First-principles data

## BEtCl2, 150 °C
Our DFT code (PBE-D3) results
surface reaction energy on oxide: -0.50 eV
decimal logarithm of the selectivity in favour of oxide: -2.80
log10 of the exposure required to coat the hole, in Pa·s: 1.52
log10 of the coated area fraction on the slower surface: -1.95

## GeF2(OEt)2, 200 °C
Our DFT code (PBE-D3) results
surface reaction energy on oxide: -0.10 eV
decimal logarithm of the selectivity in favour of oxide: -0.56
log10 of the exposure required to coat the hole, in Pa·s: 4.31
log10 of the coated area fraction on the slower surface: -0.24

## B(iPr)(SMe)2, 250 °C
B3LYP-D3(BJ) results
surface reaction energy on oxide: -0.61 eV

## GeHF2(NEt2), 450 °C
PySCF (B3LYP, small basis) results
surface reaction energy on oxide: -0.38 eV
decimal logarithm of the selectivity in favour of oxide: 1.83
log10 of the exposure required to coat the hole, in Pa·s: 3.55

## TMSDMA at 200 °C
Our DFT code (PBE-D3) results
surface reaction energy on oxide: -0.72 eV
decimal logarithm of the selectivity in favour of oxide: 8.20
log10 of the coated area fraction on the slower surface: -7.72

## BMeCl2, 100 °C
PySCF (B3LYP, small basis) results
surface reaction energy on oxide: -0.48 eV
decimal logarithm of the selectivity in favour of oxide: -2.25
log10 of the exposure required to coat the hole, in Pa·s: 5.43

## TDMATi precursor at 180 °C
B3LYP-D3(BJ) results
surface reaction energy on oxide: -1.09 eV

## (Me2N)2SiHMe (T = 100 °C)
B3LYP-D3(BJ) results
surface reaction energy on oxide: -0.80 eV